Calculated properties

According to HSE06, rubidium lead trifluoride (RbPbF3) (Pnma) has a computed least direct gap of 4.61 eV, a density of 5.47 g/cm³ and an energy above competing phases of 9 meV/atom. At the HSE06 level, zinc iron oxide (ZnFe2O4) (R-3) shows a computed least direct gap of 4.49 eV, a density of 4.19 g/cm³ and an energy above competing phases of 1 meV/atom. In experiments on ZnFe2O4 (spinel, Fd-3m), the smallest direct gap is 2.3 eV (optical) and the density is 5.33 g/cm³ (X-ray density). At the HSE06 level, H4Si3O4 (I-42d) shows a computed least direct gap of 7.05 eV. At the HSE06 level, Al7Sb2Te8 (C2) shows a computed least direct gap of 2.50 eV and a computed band gap with spin-orbit coupling of 2.39 eV. At the HSE06 level, vanadyl arsenate (VO(AsO4)) (P4/n) shows a computed least direct gap of 3.90 eV and a computed band gap with spin-orbit coupling of 3.78 eV. At the HSE06 level, FeLi2O4 (Fd-3m) shows a computed least direct gap of 2.34 eV. According to HSE06, CuSrN (Pnma) has a computed least direct gap of 1.15 eV. According to HSE06, Ca4Ge2S3 (P63/mmc) has a computed least direct gap of 1.62 eV and a computed band gap with spin-orbit coupling of 1.19 eV. According to HSE06, Mo3Cs2O10 (C2/c) has a computed least direct gap of 5.01 eV. At the HSE06 level, Cu3LiS2 (Pn-3m) shows a computed least direct gap of 1.11 eV. According to HSE06, SnHfN2 (R3m) has a computed least direct gap of 2.36 eV, a computed band gap with spin-orbit coupling of 1.57 eV, a density of 8.32 g/cm³ and an energy above competing phases of 372 meV/atom. At the HSE06 level, Sc2TeSe2 (Immm) shows a computed least direct gap of 2.06 eV and a computed band gap with spin-orbit coupling of 1.16 eV. According to HSE06, Hf3Zn8Mg24Li4O40 (P1) has a computed least direct gap of 4.89 eV. According to HSE06, Ta2Zn2NaF15 (R-3c) has a computed least direct gap of 6.35 eV and a computed band gap with spin-orbit coupling of 6.20 eV. At the HSE06 level, MnGeO4 (I41md) shows a computed least direct gap of 2.84 eV and a computed band gap with spin-orbit coupling of 2.49 eV. At the r²SCAN0 level, Y3SrSi8CN13 (P3) shows a computed least direct gap of 5.22 eV, a computed band gap with spin-orbit coupling of 5.22 eV, a density of 4.27 g/cm³ and an energy above competing phases of 22 meV/atom. According to HSE06, Ba2ZnTeO6 (R-3m) has a computed least direct gap of 4.03 eV. According to HSE06, MoB2S4 (R3) has a computed least direct gap of 2.25 eV and a computed band gap with spin-orbit coupling of 2.08 eV. According to HSE06, Cu2Ti4O9 (C2/m) has a computed least direct gap of 2.58 eV. At the HSE06 level, MoNb2O8 (P1) shows a computed least direct gap of 3.81 eV and a computed band gap with spin-orbit coupling of 3.29 eV. At the HSE06 level, MgLi2SiTe2Se2 (Pmn21) shows a computed least direct gap of 2.10 eV and a computed band gap with spin-orbit coupling of 2.04 eV. At the HSE06 level, HgS (Pnma) shows a computed least direct gap of 2.80 eV and a computed band gap with spin-orbit coupling of 2.40 eV. Experiment gives HgS (P3121) a band gap of 2.1 eV (red form) and a band gap of 2.0 eV (red form). According to HSE06+D3, Na2SeS4 (P21/c) has a computed least direct gap of 2.18 eV, a computed band gap with spin-orbit coupling of 2.16 eV, a density of 2.72 g/cm³ and an energy above competing phases of 37 meV/atom. According to r2SCAN, TiOs3Si2 (P-3m1) has a computed least direct gap of 0.59 eV.